Calculated properties

InBi (Immm), [100] axis strained uniaxially by +0.5% by PBEsol => d_max from In to its first coordination shell 3.292 Å, average Poisson strain -0.108 %
Cu2InGaO4 (C2/m), under 7.5 GPa pressure by r2SCAN => d_max from In to its first coordination shell 2.144 Å, relative change in volume ΔV/V0 -4.537 %
InCuO (Aem2), [100] axis strained uniaxially by -3% by PBE => d_max from In to its first coordination shell 2.566 Å, average Poisson strain 1.490 %
In2Ga3AlN6 (Pm), (001)-plane biaxial strain: +1.5% by PBE => d_max from In to its first coordination shell 2.194 Å, lattice strain Δd/d0 of the (001) planes -0.684 %
YSc3In2N6 (Cm), [100] axis strained uniaxially by -2.25% by PBE => d_max from In to its first coordination shell 2.417 Å, average Poisson strain 0.670 %
InAl3Sb4 (Pmm2) by PBE => d_max from In to its first coordination shell 2.851 Å
Sc2In2AlN5 (C2/m), [010] axis strained uniaxially by +0.75% by r2SCAN => d_max from In to its first coordination shell 2.402 Å, average Poisson strain -0.157 %
Cu7In3 (C2), [010] axis strained uniaxially by -1% by PBE => d_max from In to its first coordination shell 2.977 Å
Sr2Pd2In (C2/c), (100)-plane biaxial strain: +1.5% by r2SCAN => d_max from In to its first coordination shell 2.787 Å, lattice strain Δd/d0 of the (100) planes -1.475 %
Ba4InNbO8 (C2/m), at 6 GPa by r2SCAN => d_max from In to its first coordination shell 2.187 Å, relative change in volume ΔV/V0 -4.713 %
Cu3In2AlO6 (C2/m), (010)-plane biaxial strain: +3% by PBEsol => d_max from In to its first coordination shell 2.232 Å, lattice strain Δd/d0 of the (010) planes -2.472 %
YSc2In2N5 (Imm2), [100] axis strained uniaxially by -0.5% by PBE => d_max from In to its first coordination shell 2.438 Å, average Poisson strain 0.113 %
ScAlIn2N4 (P2/m), (001)-plane biaxial strain: -1% by PBE => d_max from In to its first coordination shell 2.368 Å, lattice strain Δd/d0 of the (001) planes 0.551 %
In7AlN8 (Pm), (001)-plane biaxial strain: +1% by r2SCAN => d_max from In to its first coordination shell 2.276 Å, lattice strain Δd/d0 of the (001) planes -0.743 %
In2GaYN4 (Pm), -2% uniaxial strain along [001] by r2SCAN => d_max from In to its first coordination shell 2.181 Å, average Poisson strain 0.772 %
Na5InS4 (P2_1/m), (010)-plane biaxial strain: -0.75% by PBEsol => d_max from In to its first coordination shell 2.491 Å, lattice strain Δd/d0 of the (010) planes 0.672 %